Computed values

| formula | system | method | remark | result |
|---|---|---|---|---|
| hydrogen-covered silicon (001)-2×1 surface with its in-plane lattice parameter changed by −3.0% | reaction SiH4(g) + H* → SiH3* + H2(g) (exchange with a surface group; the molecule's Si atom gives one of its own H atoms to the leaving group, and takes the surface's) at a surface Si atom, surface supercell of 2.22 nm² | r2SCAN+rVV10 | - | zero-point energy correction to the activation energy from the adsorbed state -0.12 eV; ZPE correction to the transition state energy, referenced to the separated reactants -0.09 eV; zero-point vibrational contribution to ΔE$_{ads}$ in the pre-reaction state 0.03 eV; zero-point energy correction to the reaction energy from the separated reactants to the separated products -0.10 eV |
| SiO$_2$(0001) (α-quartz, 9.7 geminal SiOH/nm²) | etch step (*O)2SiF2 + CH3F(g) → (*O)SiF3 + *OCH3 (CH3F breaking the Si-O back bond), in-plane cell area of 1.44 nm² | r2SCAN+rVV10 | - | ZPE correction to the activation energy from the adsorbed state -0.05 eV; zero-point energy correction to the TS energy with respect to the isolated reactants -0.01 eV; vibrational zero-point correction to ΔE$_{ads}$ of the unreacted molecule 0.03 eV; ZPE correction to the reaction energy (separated reactants → product) 0.09 eV |
| a-Si$_3$N$_4$ with 4.3 NH$_2$/nm² and 4.3 NH/nm² | etch step (*N)3Si(NH2) + HF(g) → (*N)2SiF(NH2) + *NH (HF breaking the Si-N back bond, with a neighbouring group of the surface as the proton's relay), at the Si atom initially coordinated to four N atoms at 1.73, 1.73, 1.79 and 1.79 Å, breaking the 1.79 Å bond, 1.16 nm² supercell | r2SCAN+rVV10 | one patch of a glass that a learned potential made; one site of one small amorphous model; the surface is metastable, as it has a lower form | ZPE correction to the activation energy from the adsorbed state 0.04 eV; zero-point energy correction to the TS energy with respect to the isolated reactants 0.10 eV; vibrational zero-point correction to ΔE$_{ads}$ of the unreacted molecule 0.07 eV |
| Si(110) with H termination away from the reaction site | reaction I* + H* → HI(g) (recombinative desorption) at two bonded surface atoms (Ge-I and Ge-H), surface supercell of 1.25 nm² | r2SCAN+rVV10 | - | ZPE contribution to the activation energy -0.08 eV; difference in zero-point energy between the separated products and the reactant state (products minus reactant) -0.09 eV |
| chlorine-covered silicon (001)-2×1 surface with its in-plane lattice parameter changed by −3.0% | reaction C (second layer) + Si (top layer) → C (top layer) + Si (second layer) (direct exchange between the top two layers; the two bonded atoms swap places directly, with no adatom or vacancy to help), surface supercell of 2.22 nm² | r2SCAN+rVV10 | - | ZPE contribution to the activation energy -0.04 eV; ZPE correction to the reaction energy 0.00 eV |
| Ge(100)-(2×1), with one H on each dimer atom | etch step (*Ge)2(*GeH)GeF + HF(g) → (*Ge)2GeF2 + *GeH2 (HF breaking the Ge-Ge dimer bond), 1.28 nm² cell | r2SCAN+rVV10 | - | ZPE correction to the activation energy from the adsorbed state -0.08 eV; zero-point energy correction to the TS energy with respect to the isolated reactants 0.00 eV; vibrational zero-point correction to ΔE$_{ads}$ of the unreacted molecule 0.07 eV; ZPE correction to the reaction energy (separated reactants → product) 0.01 eV |